Calculations on Na on Mg's site in MgO [Fm-3m] (charge -1, atom: Mg with 6 O at 2.00 to 2.11 Å, 4.2 Å from the defect) with HSE06 ΔSCF on r2SCAN geometries (remark: such values missed their lab check, which had only other elements; the frozen core may make Mg's shifts 10 to 20% too large) yield a Mg 2p core-electron binding energy shift (ΔCEBE) relative to the pristine lattice of -0.54 eV. With r2SCAN ΔSCF, we obtain for the Mg-H pair (Mg_In–H_i) in zinc blende InP [#216] (charge 0, atom: Mg with 1 H at 2.06 Å and 3 P at 2.44 to 2.45 Å, part of the defect) (remark: such values missed their lab check, which had only other elements; one k-point can split like atoms by about 0.3 eV; the frozen core may make Mg's shifts 10 to 20% too large) a Mg 2p core-level shift with respect to Mg_In in the -1 charge state of 0.83 eV, a Mg 2p initial-state CLS vs. Mg_In (q = -1) of 0.81 eV and a core-hole screening contribution to the Mg 2p binding-energy shift with respect to substitutional Mg_In with charge -1 of 0.02 eV. Calculations on F on C's site next to Mg on Si's site in 4H-SiC [P63mc] (4H polytype, charge +1, on the Si site with 4 C at 1.88 to 1.89 Å and the C site with 4 Si at 1.88 to 1.90 Å, atom: Mg with 3 C at 2.05 to 2.07 Å and 1 F at 2.06 Å, part of the defect) with HSE06 ΔSCF on r2SCAN geometries (remark: such values missed their lab check, which had only other elements; the frozen core may make Mg's shifts 10 to 20% too large) yield a Mg 2p core-level shift with respect to Mg_Si in the -2 charge state of 2.21 eV. With r2SCAN ΔSCF, we obtain for the Mg-S pair (Mg_Hf–S_O) in monoclinic HfO2 [#14] (charge 0, on the O site with 3 Hf at 2.04 to 2.14 Å, atom: Mg with 6 O at 1.96 to 2.39 Å and 1 S at 2.66 Å, part of the defect) (remark: such values missed their lab check, which had only other elements; the frozen core may make Mg's shifts 10 to 20% too large) a Mg 2p core-level shift with respect to Mg_Hf in the -2 charge state of 0.78 eV, a Mg 2p initial-state CLS vs. Mg_Hf (q = -2) of 0.83 eV and a core-hole screening contribution to the Mg 2p binding-energy shift with respect to substitutional Mg_Hf with charge -2 of -0.05 eV. Calculations on the Mg-vacancy pair (Mg_Al–V_O) in rhombohedral perovskite AlLaO3 (charge +1, atom: Mg with 5 O at 1.90 to 1.97 Å, part of the defect) with PBEsol ΔSCF on r2SCAN geometries (remark: such values missed their lab check, which had only other elements; the frozen core may make Mg's shifts 10 to 20% too large) yield a Mg 2p core-level shift with respect to Mg_Al in the -1 charge state of 0.61 eV. Calculations on the Mg-Sr pair (Mg_Hf–Sr_Hf) in ordered Hf0.5Zr0.5O2 [#7] (polar orthorhombic phase, Hf and Zr in alternate (001) planes, charge 0, atom: Mg with 7 O at 1.99 to 2.49 Å, part of the defect) with PBEsol ΔSCF on r2SCAN geometries (remark: such values missed their lab check, which had only other elements; the frozen core may make Mg's shifts 10 to 20% too large) yield a Mg 2p core-level shift with respect to Mg_Hf in the -2 charge state of 0.17 eV. With r2SCAN ΔSCF, we obtain for the Mg-vacancy pair (Mg_B–V_N) in BN [#216] (charge -2, atom: Mg with 3 N at 1.90 Å and 3 B at 2.03 to 2.32 Å, part of the defect) (remark: such values missed their lab check, which had only other elements; the ground state's spin is unsure; the frozen core may make Mg's shifts 10 to 20% too large) a Mg 2p core-level shift with respect to Mg_B in the -1 charge state of 0.26 eV, a Mg 2p initial-state CLS vs. Mg_B (q = -1) of 0.36 eV and a core-hole screening contribution to the Mg 2p binding-energy shift with respect to substitutional Mg_B with charge -1 of -0.10 eV. Calculations on the Mg-Mg pair (Mg_In–Mg_In) in cubic In2O3 (charge 0, on the In site with 6 O at 2.13 to 2.23 Å, atom: Mg with 5 O at 1.98 to 2.15 Å, part of the defect) with HSE06 ΔSCF on r2SCAN geometries (remark: such values missed their lab check, which had only other elements; the frozen core may make Mg's shifts 10 to 20% too large) yield a Mg 2p core-level shift with respect to Mg_In in the -1 charge state of 0.32 eV.